Al2AsSb (space group R-3m), Te substituting for Sb, 1 in 13; DFT (r2SCAN); lattice constant a 3.809 Å; lattice constant c 19.83 Å; mean distance from the doped site to its 6 nearest neighbours 2.887 Å; change in volume per atom 0.255 %
BaMg2S3 (space group Immm); DFT (r2SCAN); electron effective mass 0.45 m_e